Q: What does optB88-vdW//rev-vdW-DF2 give for the surface reaction CoCl2(ads) + Zn(ads) → CoCl(ads) + ZnCl(ads) on Co(0001) (remark: the same calculation in rev-vdW-DF2 missed its lab check; the saddle is only one stage's, and another may be higher; DFT didn't follow the whole path; the saddle is mainly another motion than the bond's breaking)?
A: The transition-state energy relative to the separately adsorbed reactants is 0.38 eV.

Q: What does RPBE at r²SCAN's lattice give for a H interstitial paired with a Hf-site vacancy in baddeleyite-type hafnium(IV) oxide (charge -1, at a 3-fold site of O, C1 symmetry, local vibrational mode: the 3rd highest of 3, shared by the defect's O and H) (remark: its lab check passed, but had no case like this; the structure may be metastable in r2SCAN; the structure changed as it relaxed)?
A: The harm. freq. is 857 cm^-1.

Task: estimate the LAK with a full core hole on r²SCAN geometries result for an O atom (neighbours Ga at 1.88 Å (which has 5 O), Zn at 2.08 Å (4 O), In at 2.12 Å (5 O), Zn at 2.44 Å (5 O)) in glassy InGaZnO4 (non-defective cell, melt-quench realization 7, spectrum broadened by 1 eV, photon energies calibrated using the experimental ZnO peak) (remark: such values missed their lab check; a learned potential made the glass).
Answer: O K-edge onset energy (σ = 0.25 Mb) 531.73 eV, absorption-weighted mean photon energy ⟨E⟩ at the O K edge from 528 to 548 eV 538.37 eV, oxygen K-edge absorption peak energy (1st of 2 peaks) 534.2 eV and energy of the 2nd of 2 maxima in the oxygen K-edge X-ray absorption spectrum 537.9 eV

Q: What does r²SCAN+rVV10 give for Pca2₁ HfO2 with 12.5% Sm on cation sites, compensated by vacancies on 3.12% of O sites (fully relaxed, single Hf28Sm4O62 SQS) (remark: not checked against measurements)?
A: The a-axis lattice constant is 5.264 Å, the b-axis lattice constant is 5.071 Å and the c-axis lattice constant is 5.127 Å.

Q: What does DD-PBE0 on r²SCAN+rVV10 geometries give for Ruddlesden-Popper Ba2ZrO4 (No. 139) (remark: functionals give different space groups)?
A: The calculated energy gap is 5.11 eV.

Q: What does LAK on r²SCAN geometries give for a Zn atom (neighbours O at 1.91, 1.95, 1.99 and 2.02 Å; nearest metal Zn at 2.91 Å; 2.35 Å from the defect) at interstitial H (charge 0; as H on metal; nearest metals Zn at 1.7 Å, In at 2.2 Å, Zn at 2.3 Å, Zn at 2.7 Å and In at 3.2 Å) in amorphous In-Zn oxide (In:Zn = 1:2) (remark: a learned potential made the glass; the structure isn't a minimum in HSE06; the isotropic part lacks core polarization; this form is never the stable one in HSE06)?
A: The A_iso(⁶⁷Zn) is -7.8 MHz, the zinc-67 principal hyperfine parameter A of smallest magnitude is -5.1 MHz, the intermediate-magnitude ⁶⁷Zn A-tensor principal component is -7.5 MHz and the ⁶⁷Zn HFC tensor principal value of greatest magnitude is -10.7 MHz.

Q: What does r²SCAN on HSE06 geometries give for Si-site Mn in β-trisilicon tetranitride (No. 176) (charge +1, spin 1, about Cs symmetry, nucleus: Si with 4 N at 1.72 to 1.78 Å, 3.02 Å from the atom with the most spin)?
A: The net spin within the atom's Voronoi cell is 0.007 electrons.

Q: What does ωB97M-V//ωB97X-D3(BJ) give for the gas-phase dissociative electron attachment e⁻ + GeH3(OiPr) → GeH3 + OiPr⁻ (remark: not checked against measurements)?
A: The thermodynamic threshold energy at 0 K is 1.97 eV.

Q: What does PBE0-D3(BJ) give for the gas-phase reaction NbOBr3 → NbOBr2 + Br?
A: The R(Nb-Br_LG) in the reactant, LG = leaving group is 2.422 Å, the Σ(Wiberg-Mayer bond orders) to the leaving ligand is 1.01, the relaxed force constant of the dissociating bond is 227 N/m, the Q_Bader(L), L = leaving ligand, reactant geometry is -0.49 e and the De (frozen fragment geometries) is 402 kJ/mol.

Task: estimate the PBEsol ΔSCF on r²SCAN+rVV10 geometries result for an O atom (in a molecule with no bond to the surface; bonded to C; one of 2 alike) of intact adsorbed RuCpEt(CO)2 on a-SiO2 (4.1 OH/nm²) (surface coverage 0.69 nm⁻²) (remark: not checked against measurements; one small patch, and a learned potential made the glass; the surface is metastable, as it has a lower form).
Answer: core-level O 1s binding-energy shift (relative to O bonded to C in gaseous RuCpEt(CO)2) -0.61 eV

Task: estimate the B2GP-PLYP-D3(BJ)//ωB97X-D3(BJ) result for gaseous MgH(OH) (name: hydrido(hydroxo)magnesium) (remark: not checked against measurements).
Answer: vertical IP 10.56 eV, adiabatic ionisation potential (AIP) for forming the rearranged cation 7.21 eV, EA (adiabatic) 0.13 eV and anion VDE 0.65 eV

Task: estimate the HSE06 (partly with r²SCAN force constants) + T-matrix and Boltzmann transport result for a Zn interstitial in cubic diamond (carbon) (1 × 10²⁰ cm⁻³ defects in the -1 charge state, 1 unpaired electron each, excluding scattering by free carriers) (remark: the same calculation in r2SCAN missed its lab check on dopants that give free carriers; leaves out scattering by the defect's spin or reorientation; from a small supercell, whose images affect the defect strongly).
Answer: average phonon-defect scattering rate at 4 THz 2.6 ns⁻¹, average phonon-defect scattering rate at 6 THz 58 ns⁻¹, average phonon-defect scattering rate at 8 THz 590 ns⁻¹, average phonon-defect scattering rate at 12 THz 100 ns⁻¹, average phonon-defect scattering rate at 16 THz 170 ns⁻¹ and average phonon-defect scattering rate at 24 THz 160 ns⁻¹

Q: What does B3LYP-D4/C-PCM with no outer waters give for [Pb(OH)3]⁻(aq) (distorted trigonal pyramidal, singlet)?
A: The shortest Pb–O(hydroxide) distance is 2.273 Å and the longest Pb–OH bond length is 2.297 Å.

Task: estimate the r²SCAN molecular dynamics result for one impact of a neutral 25 eV He atom on monolayer MoS2 (0° off-normal, 0 K slab, initial line of flight 1.44 and 1.89 Å from two S atoms of the top layer, depth z positive into the slab from the outermost host atom) (remark: one trajectory, not a mean).
Answer: r(projectile–nearest atom) at t = 10.3 fs 1.78 Å, r(projectile–nearest atom) at t = 12.5 fs 1.67 Å, r(projectile–nearest atom) at t = 17 fs 1.72 Å, r(projectile–nearest atom) at t = 21.3 fs 1.79 Å, r(projectile–nearest atom) at t = 23.2 fs 2.08 Å and r(projectile–nearest atom) at t = 27.1 fs 3.04 Å

Q: What does PBEsol ΔSCF on r²SCAN+rVV10 geometries give for a surface Mo atom (bonded to O and 10 Mo, and to S of the adsorbate; 1.1 Å below the adsorbate-free surface's top heavy atom) beside reacted MeSH (split into CH3S (on Mo) and H (on Mo)) on Mo(110) slab with a p(2×1) array of O adatoms in threefold-coordinated hollows (½ monolayer) (surface coverage 0.89 nm⁻²) (remark: its lab check passed, but had no case like this; other products may be lower)?
A: The Mo 3d5/2 core-level binding energy relative to EF (calibrated against one experimental peak) is 228.05 eV and the ΔBE(Mo 3d5/2) vs. the substrate peak is 0.16 eV.

Task: estimate the rev-vdW-DF2 result for CH2CC* on Si-terminated NbSi2(10-12).
Answer: net charge of the adsorbed species by Bader analysis -2.56 e, change in work function due to adsorption of one adsorbate per 1.53 nm² -0.19 eV and highest harmonic wavenumber of the adsorbate 3007 cm^-1

Q: What does ωB97M-V//ωB97X-D3(BJ) give for the gas-phase dissociative ionization e⁻ + BMe2(NSi2H6) → BMe(NSi2H6) + CH3⁺ + 2 e⁻ (remark: not checked against measurements)?
A: The thermodynamic threshold energy at 0 K is 14.16 eV.

Q: What does transition-state theory on rev-vdW-DF2//r²SCAN+rVV10 give for the reaction O-H* + MoCl5 → O-MoCl4* + HCl at a full inhibitor layer of ethanol (bound by EtOH + OH* → C2H5O* + H2O; 5.4 per nm²), less one molecule per cell, on amorphous Al2O3 with 7.2 OH per nm² (1.11 nm² cell, gas at 10 Pa) (remark: not checked against measurements; from a constrained structure, not a true saddle; one patch of a glass that a learned potential made; the slab has a lower form; with estimated vibrations)?
A: The common logarithm of the net per-site reaction rate in s⁻¹ at 250 °C, competition from other reactions ignored is -12.5, the common logarithm of the net per-site reaction rate in s⁻¹ at 400 °C, competition from other reactions ignored is -10.3 and the common logarithm of the net per-site reaction rate in s⁻¹ at 550 °C, competition from other reactions ignored is -8.8.

Q: What does HSE give for B on C's site in 3C-SiC (F-43m) (3C polytype, charge +1, spin 1, about C3v symmetry, nucleus: C with 4 Si at 1.88 to 1.89 Å, 6.16 Å from the atom with the most spin, mean of 6 alike) (remark: the ground state is unsure)?
A: The ¹³C Fermi contact term a is 1.46 MHz, the anisotropic ¹³C HFC A_aniso (A∥ = A_iso + 2A_aniso) is 1.09 MHz, the net spin within the atom's Voronoi cell is 0.018 electrons, the site-projected net spin of s character (PAW sphere) is 0.001 electrons and the p-projected spin magnetization within the atom's PAW sphere is 0.011 electrons.

Q: What does transition-state theory on optB88-vdW//r²SCAN+rVV10 give for the reaction Mo(NtBu)2(NMe2)2 → Mo(NtBu)2(NMe2)* + NMe2* (Mo(NtBu)2(NMe2)2 = bis(tert-butylimido)bis(dimethylamido)molybdenum) on a-TiO2 (4.1 OH/nm²) (supercell area 1.46 nm², p_gas = 10 Pa) (remark: r2SCAN+rVV10 missed its lab check on sticking probabilities; a higher saddle may lie on the way; a lower path may exist; one patch of a glass that a learned potential made; the saddle covers only part of the step; the saddle may be that of another motion; with estimated vibrations)?
A: The base-10 logarithm of the unimolecular rate constant from the adsorbed state in s⁻¹ at 250 °C is 12.5.

Task: estimate the r²SCAN+rVV10//rev-vdW-DF2 result for Si-terminated PtSi(011) slab (axes b < a < c) carrying adsorbed OH (remark: the same calculation in rev-vdW-DF2 missed its lab check).
Answer: formation energy referenced to gas-phase H2O and H2 -1.70 eV

Q: What does harmonic transition-state theory on r²SCAN+rVV10//rev-vdW-DF2 give for the surface reaction CCHO(ads) + O(ads) → CCO(ads) + OH(ads) on Ir(211) (remark: the same calculation in rev-vdW-DF2 missed its lab check on barriers)?
A: The log10 of the forward rate constant in s⁻¹ at 200 °C, per site at unit coverages is -4.5, the log10 of the forward rate constant in s⁻¹ at 300 °C, per site at unit coverages is -1.3, the log10 of the forward rate constant in s⁻¹ at 400 °C, per site at unit coverages is 0.9 and the log10 of the reverse reaction rate per site in s⁻¹ at unit coverages and 300 °C is -1.5.

Q: What does ωB97M(2)//PBE0-D3(BJ) give for the gas-phase reaction Si(CH3)3(OCH(CH2N(CH3)2)(CH3)) → CH3CHCHN(CH3)CH3 + Si(CH3)3(OH) (remark: not checked against measurements)?
A: The reaction enthalpy at 298 K is 40.8 kJ/mol.

Task: estimate the rev-vdW-DF2 result for Mo(CO)6 adsorbed on bare C54-TiSi2(001) (coverage 0.64 per nm², intact) (remark: not checked against measurements; may include a relaxation of the slab itself; the thin slab distorts; the surface is metastable, as it has a lower form; at best metastable, as a reacted form is lower in r2SCAN+rVV10).
Answer: ΔE_ads (negative means binding) -3.06 eV

Task: estimate the HSE06 + Boltzmann transport with a constant mean free path result for Mo2OsB2 (No. 58) (geometry optimized at the r²SCAN level, axis convention c < a < b) (remark: the same calculation in r2SCAN missed its lab check).
Answer: ordinary RH at 295 K (H ∥ a, low-field limit, negative if electron-like) -2.75 ×10⁻¹⁰ m³/C, weak-field ordinary Hall coefficient at 295 K with the magnetic field along the b axis -0.239 ×10⁻¹⁰ m³/C, normal Hall coefficient at 295 K in a weak magnetic field parallel to c (negative for n-type conduction) -0.444 ×10⁻¹⁰ m³/C and direction-averaged ordinary low-field Hall coefficient RH at 295 K (negative for electrons) -1.14 ×10⁻¹⁰ m³/C

Task: estimate the optB88-vdW//rev-vdW-DF2 result for the surface reaction Ta(HF)NF* → TaNF* + HF* on the N termination of ε-phase TaN(10-11) (remark: the same calculation in rev-vdW-DF2 missed its lab check; freeing the products takes more than this barrier; a reactant or product has no intact minimum).
Answer: forward barrier Ea,fwd, referenced to the adsorbed reactant 0.33 eV

Task: estimate the PBE0-D3(BJ)/SMD//B3LYP-D4 result for the aqueous reaction of NH3 with Si(OH)3–N(SiH3)2 (a molecular model of silicon nitride) to cleave the Si–N linkage (3 additional explicit water molecules, 1 M etchant, associative mechanism) (remark: this method missed its lab check; ωB97M-V's Si-N barriers are far below those from measured etch rates).
Answer: Gibbs free energy barrier at 25 °C (largest rise from the reactants or any preceding minimum) 113.2 kJ/mol and log10 k (Eyring, per bond, k in s⁻¹, 25 °C, 1 M etchant) -7.0

Task: estimate the r²SCAN ΔSCF on r²SCAN+rVV10 geometries result for a surface Ni atom (bonded to 4 Si, and to Ga of the adsorbate; 0.1 Å above the adsorbate-free surface's top heavy atom) beside reacted GaEt3 (split into C2H5Ga (on Ni) and 2 × C2H5 (on Si)) on bare NiSi(010), in the setting Pnma, whose b is the shortest axis (coverage 0.89 per nm²) (remark: its lab check passed, but had no case like this; the thin slab distorts; the surface is metastable, as it has a lower form; other products may be lower).
Answer: ΔBE(Ni 2p3/2) vs. the substrate peak -0.42 eV, initial-state contribution to the substrate-referenced nickel 2p3/2 binding-energy shift -0.45 eV and final-state term of ΔEB(Ni 2p3/2) relative to the substrate peak 0.03 eV

Q: What does r²SCAN+rVV10 give for Y,Ta-codoped polar orthorhombic HfO2 (Pca2₁) with 6.25% Y and 6.25% Ta on the cation sites (zero stress, single Hf28Y2Ta2O64 SQS cell, homogeneous polarization switching with polar and spacer layers interchanged) (remark: not checked against measurements; another path to the same state is lower)?
A: The activation barrier for ferroelectric switching is 81.3 meV per formula unit.

Task: estimate the GGA-PBEsol result for aluminium nitride (No. 186) (wurtzite-type, shear along [1-100] on (0001) superimposed on a constant 8 GPa hydrostatic pressure, other stresses relaxed, stress and strain excluding the hydrostatic preload) (remark: not checked against measurements).
Answer: ideal shear strength (ISS) taken as the first peak in true stress 17.6 GPa and engineering shear strain at peak shear stress 26.1 %

Task: estimate the r²SCAN result for a Ga atom (bonded to 6 O; to 5 O without the defect; 3.97 Å from the defect) at an O vacancy (charge +2; the missing O was bonded to 1 In and 2 Ga; nearest metals Ga at 2.4 Å, In at 2.5 Å, Ga at 2.9 Å, Ga at 2.9 Å and Ga at 3.3 Å) in a-InGaZnO (In:Ga:Zn = 1:4:1) (remark: such values missed their lab check; a learned potential made the glass; the sign means little, as η is near 1).
Answer: ⁷¹Ga C_Q 11.2 MHz and quadrupolar asymmetry 0.98

Task: estimate the r²SCAN+rVV10 result for polar orthorhombic (Pca21) Hf0.5Zr0.5O2 with La on 6.25% of the cation sites and compensating vacancies on 1.56% of the O sites ((111) film at -2% biaxial strain, one quasi-random Hf15Zr15La2O63 cell, uniform polarization reversal through the tetragonal structure).
Answer: mean anion displacement between the two polarization states, relative to the cations 0.529 Å and path-averaged effective charge of an anion -1.97 e